First-principles data

Q: What does r²SCAN on HSE06 geometries give for Re on Zn's site in wurtzite ZnO (P63mc) (charge +2, spin 3/2, about Cs symmetry, nucleus: O with 1 Re at 1.92 Å and 3 Zn at 2.03 to 2.15 Å, 1.92 Å from the atom with the most spin)?
A: The ¹⁷O CQ is 2.65 MHz and the spin-up minus spin-down electron count in the atom's Voronoi cell is 0.125 electrons.

Q: What does PBEsol on HSE06 geometries give for the lanthanum–hydrogen complex (La_Zr–Hᵢ) in zircon (ZrSiO₄) (charge -1, spin 1/2, about C1 symmetry, nucleus: O with 1 Si at 1.60 Å and 2 Zr at 2.15 to 2.20 Å, 2.15 Å from the atom with the most spin) (remark: this charge is never the stable one; the sign means little, as η is near 1)?
A: The ¹⁷O CQ is -2.47 MHz.

Q: What does r²SCAN on HSE06 geometries give for the aluminum–fluorine complex (Al_Ti–F_O) in anatase TiO₂ (charge +1, spin 1/2, about C1 symmetry, nucleus: O with 1 Al at 1.94 Å and 2 Ti at 2.07 to 2.28 Å, with the most spin) (remark: a lower, rearranged state exists)?
A: The ¹⁷O CQ is -13.5 MHz and the spin-up minus spin-down electron count in the atom's Voronoi cell is 0.829 electrons.

Q: What does r²SCAN on HSE06 geometries give for iron substituting for zirconium (Fe_Zr) in monoclinic ZrO₂ (P2₁/c) (charge -2, spin 2, about C1 symmetry, nucleus: O with 2 Zr at 1.96 to 2.07 Å and 1 Fe at 2.09 Å, 2.09 Å from the atom with the most spin)?
A: The ¹⁷O CQ is 0.37 MHz and the spin-up minus spin-down electron count in the atom's Voronoi cell is 0.045 electrons.

Task: estimate the r²SCAN on HSE06 geometries result for the fluorine–titanium complex (F_O–Ti_Hf) in zircon-type HfSiO₄ (charge 0, spin 1/2, about Cs symmetry, nucleus: O with 1 Si at 1.63 Å, 1 Ti at 2.11 Å and 1 Hf at 2.25 Å, 2.11 Å from the atom with the most spin, mean of 2 alike) (remark: the sign means little, as η is near 1).
Answer: ¹⁷O CQ -2.98 MHz

Task: estimate the r²SCAN on HSE06 geometries result for silver substituting for titanium (Ag_Ti) in antiferrodistortive SrTiO₃ (charge -1, spin 1, about C1 symmetry, nucleus: O with 1 Ti at 1.88 Å, 1 Ag at 2.08 Å and 4 Sr at 2.59 to 2.92 Å, 2.08 Å from the atom with the most spin, mean of 3 alike) (remark: some of the distortion may be the host's own).
Answer: ¹⁷O CQ -4.55 MHz and spin-up minus spin-down electron count in the atom's Voronoi cell 0.171 electrons

Q: What does r²SCAN on HSE06 geometries give for the arsenic–silicon complex (As_Ge–Si_Ge) in rutile GeO₂ (charge 0, spin 1/2, about C2v symmetry, nucleus: O with 2 Ge at 1.86 to 1.88 Å and 1 As at 1.95 Å, 1.95 Å from the atom with the most spin, mean of 2 alike) (remark: this charge is never the stable one)?
A: The ¹⁷O CQ is 8.07 MHz and the spin-up minus spin-down electron count in the atom's Voronoi cell is 0.067 electrons.

Q: What does r²SCAN on HSE06 geometries give for the aluminum–zirconium complex (Al_La–Zr_La) in hexagonal La₂O₃ (P3̄m1) (charge 0, spin 1/2, about Cs symmetry, nucleus: O with 1 Al at 1.78 Å, 1 Zr at 2.34 Å and 2 La at 2.51 Å, 2.34 Å from the atom with the most spin) (remark: this charge is never the stable one)?
A: The ¹⁷O CQ is -1.47 MHz and the spin-up minus spin-down electron count in the atom's Voronoi cell is 0.051 electrons.

Q: What does r²SCAN on HSE06 geometries give for tungsten substituting for hafnium (W_Hf) in ordered Hf₀.₅Zr₀.₅O₂ (Pc) (polar orthorhombic phase, Hf and Zr in alternate (001) planes, charge -1, spin 3/2, about C1 symmetry, nucleus: O with 2 Zr at 2.01 to 2.14 Å and 1 W at 2.06 Å, 2.06 Å from the atom with the most spin) (remark: the sign means little, as η is near 1)?
A: The ¹⁷O CQ is -2.23 MHz.

Q: What does r²SCAN on HSE06 geometries give for the silicon–zinc complex (Si_Al–Zn_Al) in alpha-Al₂O₃ (R3̄c) (charge +1, spin 1/2, about C1 symmetry, nucleus: O with 4 Al at 1.85 to 1.99 Å, 5.92 Å from the atom with the most spin)?
A: The ¹⁷O CQ is 2.24 MHz and the spin-up minus spin-down electron count in the atom's Voronoi cell is 0.030 electrons.

Q: What does r²SCAN on HSE06 geometries give for N on O's site next to N on O's site in cubic Y2O3 (Ia-3) (charge +1, spin 1/2, about C2 symmetry, nucleus: O with 4 Y at 2.23 to 2.35 Å, 3.52 Å from the atom with the most spin, mean of 2 alike)?
A: The ¹⁷O CQ is 0.84 MHz and the spin-up minus spin-down electron count in the atom's Voronoi cell is 0.002 electrons.

Task: estimate the r²SCAN on HSE06 geometries result for vanadium substituting for hafnium in monoclinic HfO₂ (charge -2, spin 3/2, about C1 symmetry, nucleus: O with 3 Hf at 2.07 to 2.12 Å, 2.67 Å from the atom with the most spin).
Answer: ¹⁷O CQ 1.88 MHz and spin-up minus spin-down electron count in the atom's Voronoi cell 0.031 electrons